DFT results

Compound & Space group & Case & Theory & Remark & Result \\
\hline
SnSTe & F-43m & - & DFT-r2SCAN & - & density of states within about 0.4 eV of the Fermi level 0.269 states/eV per atom; shear modulus (Hill average) 17.53 GPa; Young's modulus (Hill average) 45.10 GPa; elastic constant C11 54.26 GPa; elastic constant C12 25.69 GPa; elastic constant C44 20.10 GPa \\
Mg6Si2NF & Fm-3m, cubic & (111) in-plane biaxial strain of +1.6%, no out-of-plane cell relaxation & DFT-r2SCAN & - & mean distance to the nearest neighbour 2.280 Å; shortest distance from Si to its first shell of neighbours 3.027 Å; longest distance from Si to its first shell of neighbours 3.062 Å \\
Sc2Co2Al & Immm, orthorhombic & - & PET-OMat-S (machine-learned potential) & without LO-TO splitting & highest zone-center phonon frequency 348 cm-1 \\
Al3In3P2N3Sb & Pmm2, orthorhombic & +1% (100) biaxial strain & DFT-r2SCAN & - & volume 18.5 Å³/atom \\
VNi2Zn3 & P4/mmm, tetragonal & - & HISS & - & density of states within about 0.2 eV of the Fermi level 0.326 states/eV per atom \\
CrRh3 & Pm-3m, cubic & +2% (001) biaxial strain & DFT-PBEsol & - & density 11.20 g/cm³; mean distance to the nearest neighbour 2.649 Å; shortest distance from Rh to its first shell of neighbours 2.649 Å; longest distance from Rh to its first shell of neighbours 2.697 Å; strain normal to the (001) plane -1.654 % \\
LuGaH4F2 & I4/mmm, tetragonal & - & DFT-PBEsol & - & formation energy -1.08 eV/atom \\
La3CuSnSe7 & P63, hexagonal & - & DFT-PBEsol & - & volume 25.4 Å³/atom \\